Calculated properties

r²SCAN+rVV10 predicts that Ho$_{2}$GeI$_{2}$ (R$\bar{3}$m, No. 166) has an absolute value of the nuclear quadrupole coupling constant of iodine of 16.1 MHz and a highest ν$_{NQR}$(I) of 4.82 MHz.
r2SCAN predicts that La5InGa2 (I4/mcm) has a net spin moment of 0.14 μ_B/atom.
r2SCAN predicts that Mn$_{4}$CrTa$_{5}$ (P4/mmm, No. 123) has a D(E$_{F}$) with spin-orbit interaction of 0.32 per eV per atom and a binding energy per atom relative to free atoms (SOC included) of 5.50 eV/atom.
r²SCAN+rVV10 gives Cs4AgI3 (Cmmm) a ⟨q$_{Bader}$⟩(Cs) of 0.79 e, a ⟨q$_{Bader}$⟩(Ag) of -0.73 e and a ⟨q$_{Bader}$⟩(I) of -0.82 e.
r2SCAN predicts that Ga$_{4}$Co$_{5}$Nb (P4/mmm, No. 123) has a bulk resistivity times mean free path along the axis where the product is largest of 36.2 ×10⁻¹⁶ Ω m².
r2SCAN predicts that SnGa$_{7}$In$_{2}$ (Cmmm, No. 65) has a principal EFG component V$_{zz}$ at the In site of -6.12 ×10²¹ V/m², an asymmetry parameter of the electric field gradient at In of 0.29, an absolute value of the nuclear quadrupole coupling constant of indium of 114 MHz, a highest ν$_{NQR}$(In) of 18.9 MHz, a principal EFG component V$_{zz}$ at the Sn site of 7.03 ×10²¹ V/m² and an asymmetry parameter of the electric field gradient at Sn of 0.39.
r2SCAN predicts that the 121Sb Mössbauer effect in Pd$_{4}$MgSb (C2/m, No. 12) has a Sb isomer shift relative to InSb of 1.40 mm/s, a Mössbauer quadrupole coupling of antimony of 1.75 mm/s, a principal EFG component V$_{zz}$ at the Sb site of -4.00 ×10²¹ V/m² and an asymmetry parameter of the electric field gradient at Sb of 0.19.
r2SCAN gives Al$_{2}$Fe$_{3}$Si$_{4}$ (Cmcm, No. 63) an elastic stiffness C11 of 403 GPa, an elastic stiffness C12 of 126 GPa, an elastic stiffness C13 of 98.6 GPa, an elastic stiffness C22 of 363 GPa, an elastic stiffness C23 of 68.5 GPa and an elastic stiffness C33 of 376 GPa.
r2SCAN gives RuCo$_{4}$Zr$_{5}$ (P4/mmm, No. 123) an imaginary part of the interband dielectric function at 3 eV of 19 and an imaginary part of the interband dielectric function at 5 eV of 12.
r2SCAN gives Pt$_{4}$Y$_{3}$Si$_{4}$ (Immm, No. 71) a n(Y 4d) per atom summed over filled states of 2.2, an occupied Y 4d band center relative to the Fermi level of -3.07 eV, a n(Pt 5d) per atom summed over filled states of 8.9, an occupied Pt 5d band center relative to the Fermi level of -4.10 eV, a n(Si 3p) per atom summed over filled states of 3.0 and an occupied Si 3p band center relative to the Fermi level of -3.70 eV.
r²SCAN+rVV10 predicts that FrK5Br6 (C2/m) has a ΔH$_{f}$ of -1.96 eV/atom.
HSE06 predicts that BeNa$_{2}$SiSe$_{4}$ (I$\bar{4}$, No. 82) has a calculated minimum direct band gap of 3.69 eV and a bandgap calculated with spin–orbit coupling (SOC) of 3.64 eV.
r²SCAN+U gives NpUNa$_{2}$O$_{6}$ (P2$_{1}$/c, No. 14) a ΔH$_{f}$ of -2.99 eV/atom.
r²SCAN+rVV10 predicts that C$_{15}$H$_{18}$O$_{7}$ (P2$_{1}$, No. 4) has a hole eff. mass (b direction) of 26 m0.
r2SCAN gives SrPdSi (P213) a nearest-neighbour bond length d(Pd–Si) of 2.35 angstrom and a nearest-neighbour bond length d(Sr–Pd) of 3.15 angstrom.
r2SCAN predicts that Ga$_{6}$RhMg$_{2}$ (P$\bar{3}$m1, No. 164) has a dip position in the reflection spectrum of 480 nm and a reflectance at the dip minimum of 61 %.
r2SCAN gives Ir$_{2}$Ti$_{4}$N (Fd$\bar{3}$m, No. 227) a n(Ti 3d) per atom summed over filled states of 2.8, an occupied Ti 3d band center relative to the Fermi level of -2.58 eV, a n(Ir 5d) per atom summed over filled states of 7.9, an occupied Ir 5d band center relative to the Fermi level of -3.53 eV, a n(N 2p) per atom summed over filled states of 4.2 and an occupied N 2p band center relative to the Fermi level of -4.99 eV.
r²SCAN shifted to the HSE06 gap predicts that Sc$_{2}$Tl$_{3}$SbS$_{6}$ (C2/m, No. 12) has an index of refraction at 589 nm along a principal axis tilted 36° from a of 3.56, a refractive index at 589 nm at 19° to the c axis of 3.73 and an index of refraction for b-polarized light (589 nm) of 3.90.
r²SCAN+rVV10 predicts that rock-salt lanthanum monotelluride (Fm$\bar{3}$m, No. 225) has a n(La 5d) per atom summed over filled states of 2.2, a n(La 4f) per atom summed over filled states of 0.2, an occupied La 4f band center relative to the Fermi level of -1.90 eV, a n(Te 5s) per atom summed over filled states of 1.6, an occupied Te 5s band center relative to the Fermi level of -12.26 eV and a n(Te 5p) per atom summed over filled states of 4.4.
r2SCAN gives Zr2Ru5B2Sb (P4/mbm) a volume-normalised absorption cross-section of a small spherical particle in water over 400–700 nm of 7.5 μm²/μm³ and a volume-normalised absorption cross-section of a small spherical particle in water over 700–1350 nm of 2.7 μm²/μm³.
r2SCAN predicts that Ca2AgSn8 (P4/mmm) has a principal EFG component V$_{zz}$ at the Ca site of 0.26 ×10²¹ V/m², an asymmetry parameter of the electric field gradient at Ca of 0.00, an absolute value of the nuclear quadrupole coupling constant of calcium of 0.253 MHz, a highest ν$_{NQR}$(Ca) of 0.054 MHz, a principal EFG component V$_{zz}$ at the Ag site of 0.53 ×10²¹ V/m² and an asymmetry parameter of the electric field gradient at Ag of 0.00.
r2SCAN gives Mg$_{2}$LaGeN (Cmcm, No. 63) a principal EFG component V$_{zz}$ at the N site of -1.10 ×10²¹ V/m², an asymmetry parameter of the electric field gradient at N of 0.46, an absolute value of the nuclear quadrupole coupling constant of nitrogen of 0.545 MHz and a highest ν$_{NQR}$(N) of 0.472 MHz.
r2SCAN gives YCuSi (P63/mmc) a compression modulus of 101 GPa.
r²SCAN shifted to the HSE06 gap gives Fr5ReO6 (C2/m) an index of refraction at 589 nm along a principal axis tilted 6° from a of 2.13, an index of refraction for b-polarized light (589 nm) of 2.15 and a 589 nm index of refraction with vibration direction nearly normal to (001) of 2.19.